Computed values

Crystal	Case	Functional	Remark	Result
rhombohedral BaTiO₃	Ru substituting for Ba (RuBa)	DD-RSH-CAM	less sure for a partly filled d or f shell	(4+/2+) level relative to the valence band maximum 1.93 eV; (4+/2+) level's depth below the conduction band minimum 3.26 eV; (2+/+) level relative to the valence band maximum 2.38 eV; (2+/+) level's depth below the conduction band minimum 2.81 eV; (+/0) level relative to the valence band maximum 3.20 eV; (+/0) level's depth below the conduction band minimum 1.99 eV
first reaction intermediate formed when HF breaks the V-O bond of VO(OH)₂-OVO(OH)₂ (a model cluster for V₂O₅) in water	3 further explicit waters, etchant at 1 mol/L, a path on which the metal first binds the new group; at this point: with the bond whole and a new group other than water on the metal	B3LYP-D4/C-PCM	-	interatomic distance r(V-O) for the bond to the departing group 1.818 angstrom; length of the new V-F bond 1.791 angstrom; angle between the newly bound group and the leaving group at the reaction center 110 °